Computed values

reaction 5 TiCpCl3(g) + 7 SiH3N(CH3)2(g) → Ti5Si3(s) + 4 cyclo[CH(SiH3)CHCHCHCH](g) + CpH(g) + 7 CH3NCH2(g) + 15 HCl(g); rev-vdW-DF2 (remark: this method missed its lab check, putting depositions too far uphill); ΔE_el for the reaction: 27.84 eV; ΔG_rxn (200 °C, each gas at 1 bar): 16.53 eV; ΔG_rxn (300 °C, each gas at 1 bar): 14.48 eV; ΔG_rxn (400 °C, each gas at 1 bar): 12.43 eV
regular Hf atom (as a self-trapping site) near the interface of HfO2/SiO2 on Si0.75Ge0.25(001) strained to Si, 0.7 Å into the amorphous SiO2 from interface 2, the first interface of SiO2 with HfO2, at a site bonded to 5 O; HSE06 (remark: one site in one model; one charge is only metastable; this method missed its lab check); trap energy E_T − E_V for the 0/-1 transition, with respect to the Si0.75Ge0.25 valence band: 1.43 eV; (0/-1) charge transition level below the CBM of Si0.75Ge0.25: -0.52 eV; E(0/-1) − E_V, with E_V of amorphous SiO2: 5.24 eV; trap depth below the conduction band of amorphous SiO2, 0/-1 transition: 2.23 eV; E(0/-1) − E_V, with E_V of amorphous HfO2: 4.88 eV; trap depth below the conduction band of amorphous HfO2, 0/-1 transition: 0.67 eV
Ge(110) with a full layer of F, one on each top Ge atom, etch step (*Ge)(*GeF)GeF2 + Cl2(g) → (*Ge)GeClF2 + *GeClF (Cl2 breaking the Ge-Ge chain bond; once the site has reacted with 1 F2), 1.36 nm² cell; r2SCAN+rVV10 (remark: not checked against measurements); ΔE from the separated reactants to the product: -2.80 eV
Al2Au (Fm-3m, #225), unsupported (110) film with a thickness of 2.97 nm, made, 14 atomic layers, 300 K, current along [1-10]; PBEsol on rescaled r2SCAN geometries (remark: not checked against measurements); ballistic electrical conductance per unit transverse length: 25.4 G₀/nm; ballistic conductance per unit area: 0.663 ×10¹⁵ S/m²; per-area ballistic conductance ratio (G/A)/(G/A)_bulk: 0.925; electrical conductivity normalized to the bulk value for the same constant relaxation time: 0.796
rhombohedral YOF (R-3m, #166), selenium replacing fluorine (Se_F); DD-RSH-CAM (remark: a further charge may be stable; this method missed its lab check); most positive stable charge state: 5 e; lower limit of the stable charge states: -1 e
hexagonal La2O3 (P-3m1, #164), iron replacing lanthanum (Fe_La), charge +1, spin 3, about Cs symmetry, nucleus: O with 1 Fe at 1.91 Å and 3 La at 2.50 to 2.62 Å, 1.91 Å from the atom with the most spin; DD-PBE0 on HSE06 geometries; Fermi contact hyperfine coupling a_iso of ¹⁷O: -7.63 MHz; ¹⁷O dipolar hyperfine coupling T (A∥ = a_iso + 2T): -0.97 MHz; C_Q(¹⁷O): -1.67 MHz; site spin magnetisation (Voronoi-cell integration): 0.187 electrons
β-Si3N4 (P6_3/m, #176), technetium replacing silicon (Tc_Si), net spin 1 μB at charge -2 and 0 μB at charge -3, in a metastable form at charge -2; HISS (remark: one charge is never the lowest (negative U); such barriers missed their lab check, and real ones can be far lower); classical thermal barrier for electron capture from the 1D configuration-coordinate model, starting charge state -2: 1.45 eV; Marcus barrier for conduction-band electron capture by the -2 charge state: 1.22 eV
wurtzite ZnO (P6_3mc, #186), indium-nitrogen pair (In_Zn–N_O), charge +1, spin 1/2, about C1 symmetry, nucleus: O with 4 Zn at 1.96 to 2.05 Å, 3.19 Å from the atom with the most spin; r2SCAN on HSE06 geometries; C_Q(¹⁷O): -0.82 MHz; site spin magnetisation (Voronoi-cell integration): 0.049 electrons
a-InGaO (In:Ga = 1:5), Ga atom (neighbours O at 1.95, 1.96, 1.99 and 2.02 Å; nearest metal Ga at 2.99 Å; 1.83 Å from the defect) with the most spin in its sphere at an O vacancy holding one H (charge 0; as H on metal; the missing O was bonded to 3 Ga; nearest metals Ga at 1.8 Å, Ga at 2.1 Å, Ga at 2.1 Å, In at 3.2 Å and Ga at 3.4 Å); r²SCAN (remark: not checked against measurements; a learned potential made the glass; it may ionize in a larger cell; this method's Ga and In couplings were 30 to 70% too small in two measured radicals; the isotropic part lacks core polarization; this form is never the stable one in HSE06); a_iso for ⁶⁹Ga: 1911 MHz; smallest-magnitude ⁶⁹Ga A-tensor principal value: 1864 MHz; ⁶⁹Ga hyperfine principal value (intermediate in magnitude): 1866 MHz; largest-magnitude principal value of the ⁶⁹Ga hyperfine tensor: 2004 MHz
clean TiO2-terminated (001) surface of tetragonal SrTiO3, etch step ClF3(g) → Cl (on 2 O) + 3 F (each on 1 Ti) (ClF3 breaking its Cl-F bond), 1.21 nm² cell; rev-vdW-DF2//r2SCAN+rVV10 (remark: not checked against measurements); adsorption energy E_ads prior to reaction, with negative values for exothermic adsorption: -2.18 eV; ΔE from the separated reactants to the product: -4.94 eV
interstitial H near the interface of Al2O3 on 4H-SiC(0001), 2.4 Å into the amorphous Al2O3 from interface 2, the C face, (000-1), of 4H-SiC against Al2O3, bonded to 1 O at charge +1, bonded to 2 Al at charge -1, Fermi level at the VBM of 4H-SiC, against H2 molecules; HISS (remark: one site in one model; the H stays a proton, with its electrons on the stack's own atoms; not checked against measurements); formation energy (q = 0): 2.50 eV
AlN (P63mc), Se on N's site at the threading edge (a-type) dislocation, Burgers vector 1/3⟨11-20⟩, line along [0001], glide plane (1-100), core structure: 4 ring, one defect per 10.0 Å of line; r²SCAN; nearest-neighbor distance of Se in bulk, q = +1: 2.28 Å; net charge on the selenium atom from Löwdin population analysis, for the bulk defect with total charge +1: -0.15 e
amorphous Ta2O5 with 4.7 OH groups/nm², N atom (in C12H29N3Ta; bonded to C and Ta) of the adsorbed product of the step O-H* + Ta(NtBu)(NEt2)3 → O-Ta(NtBu)(NEt2)2* + HNEt2, coverage 0.79 per nm²; PBEsol ΔSCF on r2SCAN+rVV10 geometries (remark: its lab check passed, but had no case like this; one small patch, and a learned potential made the glass; the surface is metastable, as it has a lower form; the product may have lower forms); E_B(N 1s) (adsorbate-free surface E_vac = 0, calibrated to one experimental line): 400.66 eV
diffusion of the interstitial O along the coincidence interface of Al-terminated θ-CuAl2(001) with two sheets of graphene, matched at 3:20 surface cells, rotated by 15°, graphene strained by 3.5% and -0.4%; r2SCAN+rVV10 (remark: the same calculation in r2SCAN missed its lab check; an idealized interface); segregation energy relative to the same defect in bulk CuAl2 (negative = favourable): -0.52 eV
ordered Mg0.25Zn0.75Se (P-43m, #215), palladium replacing magnesium (Pd_Mg), an ordered alloy; r²SCAN; net atomic charge of Pd from Bader analysis, defect charge state 0: 0.31 e; net atomic charge of Pd from Bader analysis, defect charge state -1: 0.15 e
Ni at the Ru(0001)/Ta-terminated WC-type TaN(0001) coincidence interface, one solute atom per 1.01 nm², matched at 16:13 surface cells, rotated by 13.9°, TaN strained by 2.2% and 2.2%; r²SCAN (remark: not checked against measurements; an idealized interface, with no sites tried inside the TaN; the host has moments that may be an artifact; the conductor would break within itself first); fracture-surface segregation energy of a solute from a substitutional site in bulk Ru to the TaN fracture surface, negative if bound: -0.79 eV